Computed values

S in place of Si at the Σ3 (111)[1-10] symmetric tilt boundary of CaF2-structure NiSi2 (one impurity atom per 0.88 nm²) was studied in r²SCAN (remark: not checked against measurements), where its lowest segregation energy, referenced to a substitutional site in bulk NiSi2 (negative values favour segregation) equals -1.68 eV.